First-principles data

[r2SCAN+SOC] trigonal Ba6PtSb2 in P31m, indium incorporated on the antimony sublattice, sublattice concentration 1/6 (remark: doubtful: it includes the strain energy of another functional's geometry): ΔE_sub = 1.8 eV
[HSE03] (110) monoclinic Ca2Ru3O8 surface in C2/m, thickness t = 5.0 Å: net magnetic moment μ = 0.2 Bohr magnetons per atom
[r2SCAN] (110) orthorhombic Y4CN surface in Imma, thickness t = 10.0 Å: electronic DOS in a window of about ±0.2 eV centered on the Fermi energy = 0.734 states/eV per atom
[DD-RSH-CAM] zinc-blende boron nitride, manganese incorporated on the boron sublattice, sublattice concentration 1/27 (remark: doubtful: differences from other cells or methods may come from unequal k-meshes, smearings or other settings): maximum local spin moment = 3.841 μB
[AM05] trigonal Ti3WAl2C2 in P3m1, neutral tungsten-on-aluminum antisite defect (next to 6 Al and 6 Ti), relative to the pure elements, supercell of 32 atoms (remark: doubtful: it includes the strain energy of another functional's geometry): ΔE_f = 2.3 eV
[PET-OMat-S (machine-learned potential)] tetragonal PtPdAgGa in P4mm, lead incorporated on the gallium sublattice, sublattice concentration 1/8: ΔE_sub = 2.3 eV
[SG4] trigonal AgCu2 in P-3m1: E_f = 0.1 eV/atom
[PBEsol] trigonal ZrTiNb2N4 in P3m1 (remark: without LO-TO splitting): highest-frequency Γ mode without LO–TO splitting = 671 cm-1